[scalar-relativistic ωB97M-V] isolated system of one neutral boron atom and one neutral lead atom, lowest electronic state found, relative to the separate atoms (remark: not checked against measurements; lacks spin-orbit coupling, which matters here): energy relative to the separated atoms at R = 1.4 Å = 9.124 eV, energy relative to the separated atoms at R = 1.5 Å = 5.201 eV, energy relative to the separated atoms at R = 1.6 Å = 2.582 eV, energy relative to the separated atoms at R = 1.8 Å = -0.403 eV, energy relative to the separated atoms at R = 2 Å = -1.842 eV
[scalar-relativistic CCSD(T)] isolated system of one neutral magnesium atom and one neutral tantalum atom, lowest electronic state found, relative to the separate atoms (remark: not checked against measurements; lacks spin-orbit coupling, which matters here): energy relative to the separated atoms at R = 1.5 Å = 15.70 eV, energy relative to the separated atoms at R = 1.6 Å = 11.38 eV, energy relative to the separated atoms at R = 1.8 Å = 6.164 eV, energy relative to the separated atoms at R = 2 Å = 3.001 eV, energy relative to the separated atoms at R = 2.4 Å = 0.443 eV, energy relative to the separated atoms at R = 2.6 Å = 0.033 eV
[scalar-relativistic CCSD(T)] isolated system of one neutral yttrium atom and one neutral molybdenum atom, lowest electronic state found, relative to the separate atoms (remark: not checked against measurements): energy relative to the separated atoms at R = 1.8 Å = 1.855 eV, energy relative to the separated atoms at R = 2.2 Å = -1.268 eV
[scalar-relativistic Hartree-Fock] isolated system of one neutral fluorine atom and one neutral iodine atom, lowest electronic state found, relative to the separate atoms (remark: not checked against measurements): energy relative to the separated atoms at R = 0.2 Å = 8673.0 eV, energy relative to the separated atoms at R = 0.25 Å = 5344.1 eV, energy relative to the separated atoms at R = 0.3 Å = 3532.8 eV, energy relative to the separated atoms at R = 0.35 Å = 2464.7 eV, energy relative to the separated atoms at R = 0.4 Å = 1767.6 eV, energy relative to the separated atoms at R = 0.45 Å = 1281.2 eV
[scalar-relativistic CCSD(T)] isolated system of one neutral krypton atom and one neutral niobium atom, lowest electronic state found, relative to the separate atoms (remark: not checked against measurements): energy relative to the separated atoms at R = 1.5 Å = 27.93 eV, energy relative to the separated atoms at R = 1.6 Å = 19.11 eV, energy relative to the separated atoms at R = 1.8 Å = 8.927 eV, energy relative to the separated atoms at R = 2 Å = 3.868 eV, energy relative to the separated atoms at R = 2.2 Å = 1.535 eV, energy relative to the separated atoms at R = 2.4 Å = 0.525 eV
[scalar-relativistic PBE0] isolated system of one neutral zinc atom and one neutral technetium atom, lowest electronic state found, relative to the separate atoms (remark: not checked against measurements): energy relative to the separated atoms at R = 2.2 Å = 0.068 eV, energy relative to the separated atoms at R = 2.4 Å = -0.435 eV
[scalar-relativistic ωB97M-V] isolated system of one neutral sodium atom and one neutral scandium atom, lowest electronic state found, relative to the separate atoms (remark: not checked against measurements): energy relative to the separated atoms at R = 0.125 Å = 11456.5 eV, energy relative to the separated atoms at R = 0.15 Å = 8353.7 eV, energy relative to the separated atoms at R = 0.2 Å = 4812.3 eV, energy relative to the separated atoms at R = 0.25 Å = 3009.5 eV, energy relative to the separated atoms at R = 0.3 Å = 2023.4 eV, energy relative to the separated atoms at R = 0.35 Å = 1444.0 eV
[scalar-relativistic ωB97M-V] an isolated pair of neutral Ne and Al atoms, lowest electronic state found, relative to the separate atoms (remark: not checked against measurements): energy relative to the separated atoms at R = 0.9 Å = 52.13 eV, energy relative to the separated atoms at R = 1 Å = 31.13 eV, energy relative to the separated atoms at R = 1.1 Å = 18.96 eV, energy relative to the separated atoms at R = 1.2 Å = 11.84 eV, energy relative to the separated atoms at R = 1.3 Å = 7.621 eV, energy relative to the separated atoms at R = 1.4 Å = 5.072 eV
[scalar-relativistic r2SCAN] isolated system of one neutral cesium atom and one neutral tantalum atom, lowest electronic state found, relative to the separate atoms (remark: not checked against measurements): energy relative to the separated atoms at R = 0.4 Å = 8527.8 eV, energy relative to the separated atoms at R = 0.45 Å = 5892.6 eV, energy relative to the separated atoms at R = 0.5 Å = 4211.0 eV, energy relative to the separated atoms at R = 0.6 Å = 2309.2 eV, energy relative to the separated atoms at R = 0.7 Å = 1325.0 eV, energy relative to the separated atoms at R = 0.8 Å = 787.8 eV
[scalar-relativistic LDA] an isolated pair of neutral Br and Hg atoms, lowest electronic state found, relative to the separate atoms (remark: not checked against measurements): energy relative to the separated atoms at R = 0.8 Å = 615.9 eV, energy relative to the separated atoms at R = 0.9 Å = 377.8 eV, energy relative to the separated atoms at R = 1 Å = 234.0 eV, energy relative to the separated atoms at R = 1.1 Å = 147.1 eV, energy relative to the separated atoms at R = 1.2 Å = 93.69 eV, energy relative to the separated atoms at R = 1.3 Å = 60.18 eV
[scalar-relativistic r2SCAN] an isolated pair of neutral Kr and Rh atoms, lowest electronic state found, relative to the separate atoms (remark: not checked against measurements): energy relative to the separated atoms at R = 1.3 Å = 48.06 eV, energy relative to the separated atoms at R = 1.4 Å = 31.10 eV, energy relative to the separated atoms at R = 1.5 Å = 20.14 eV, energy relative to the separated atoms at R = 1.6 Å = 12.99 eV, energy relative to the separated atoms at R = 1.8 Å = 5.111 eV, energy relative to the separated atoms at R = 2 Å = 1.779 eV
[scalar-relativistic Hartree-Fock] isolated system of one neutral aluminum atom and one neutral nickel atom, lowest electronic state found, relative to the separate atoms (remark: not checked against measurements): energy relative to the separated atoms at R = 1.1 Å = 36.40 eV, energy relative to the separated atoms at R = 1.2 Å = 24.34 eV, energy relative to the separated atoms at R = 1.3 Å = 16.76 eV, energy relative to the separated atoms at R = 1.4 Å = 11.59 eV, energy relative to the separated atoms at R = 1.5 Å = 8.181 eV, energy relative to the separated atoms at R = 1.6 Å = 5.879 eV